Within PBEsol ΔSCF on r²SCAN+rVV10 geometries, a Cl atom (bonded to Si; Cl-Si 2.09 Å; one of 2 alike) of intact adsorbed SiCl4 on pristine am-InGaZnO4 surface (adsorption density 0.86 nm⁻²) (remark: its lab check passed, but had no case like this; one small patch, and a learned potential made the glass; at best metastable, as a reacted form is lower) is found to have a Cl 2p3/2 BE (vs. E_vac of the adsorbate-free surface, one-point calibration to experiment) of 205.05 eV. A Cl atom (in C2H6ClSi; bonded to Si, and to Ru of the surface) of reacted SiMe2Cl2 (split into C2H6ClSi (on Ru) and Cl (on Ru)) on bare Ru(0001) (coverage 0.99 per nm²) was studied in r²SCAN ΔSCF on r²SCAN+rVV10 geometries (remark: its lab check passed, but had no case like this; other products may be lower), where its EB(Cl 2p3/2) (EF = 0, calibrated to one experimental line) equals 198.96 eV. Within HSE06 ΔSCF on r²SCAN+rVV10 geometries, a Cl atom (bonded to Si of the surface; one of 2 alike) of reacted Cl2 (split into 2 × Cl (on Si)) on H-terminated Si(100)-(2×1) (one H per dimer atom) (adsorption density 0.85 nm⁻²) (remark: other products may be lower) is found to have a Cl 2p3/2 BE (vs. E_vac of the adsorbate-free surface, one-point calibration to experiment) of 203.86 eV. A Cl atom (in ClH2Si; bonded to Si) of the adsorbed product of the step SiH2Cl2 → SiH2Cl* + Cl* on bare (111)-oriented copper surface (adsorption density 1.14 nm⁻²) was studied in RPBE ΔSCF on r²SCAN+rVV10 geometries (remark: its lab check passed, but had no case like this; the product may have lower forms), where its EB(Cl 2p3/2) (EF = 0, calibrated to one experimental line) equals 198.89 eV. A Cl atom (in Cl2Ta; bonded to Ta; accepting an H bond from O) of the adsorbed product of the step O-H* + (O)2TaCl3* → (O)3TaCl2* + HCl (earlier: TaCl5 binds at O-H and loses Cl as HCl, then the grafted group loses Cl as HCl to another O-H) on SiO2 (amorphous, 4.1 surface OH per nm²) (adsorption density 0.69 nm⁻²) was studied in PBEsol ΔSCF on r²SCAN+rVV10 geometries (remark: its lab check passed, but had no case like this; one small patch, and a learned potential made the glass; the surface is metastable, as it has a lower form; the product may have lower forms), where its Cl 2p3/2 BE (vs. E_vac of the adsorbate-free surface, one-point calibration to experiment) equals 204.94 eV. Within HSE06 ΔSCF on r²SCAN+rVV10 geometries, a Cl atom (bonded to Ge; Cl-Ge 2.13 Å; one of 3 alike) of intact adsorbed GeCl4 on amorphous Al2O3 with 7.2 OH per nm² (coverage 0.90 per nm²) (remark: its lab check passed, but had no case like this; one small patch, and a learned potential made the glass; the surface is metastable, as it has a lower form; a bond of the surface opens) is found to have a Cl 2p3/2 BE (vs. E_vac of the adsorbate-free surface, one-point calibration to experiment) of 204.56 eV. Within PBEsol ΔSCF on r²SCAN+rVV10 geometries, a Cl atom (bonded to Mo) of intact adsorbed MoCl5 on bare TiN(100) (coverage 0.86 per nm²) (remark: its lab check passed, but had no case like this; may be in another magnetic state; a charge-transfer final state, so the main line may lie higher) is found to have an EB(Cl 2p3/2) (EF = 0, calibrated to one experimental line) of 197.40 eV. Within HSE06 ΔSCF on r²SCAN+rVV10 geometries, a Cl atom (in Cl3Zr; bonded to Zr, and to Zn of the surface; one of 2 alike) of the adsorbed product of the step O-H* + ZrCl4 → O-ZrCl3* + HCl on hydroxylated wurtzite ZnO(0001) surface with 5.6 OH per nm² in bridge sites (adsorption density 0.92 nm⁻²) (remark: its lab check passed, but had no case like this; the slab has an unscreened polarization field; the slab's own field lowers the top's lines by roughly 0.2 eV against the substrate's; the product may have lower forms) is found to have a Cl 2p3/2 BE (vs. E_vac of the adsorbate-free surface, one-point calibration to experiment) of 201.86 eV.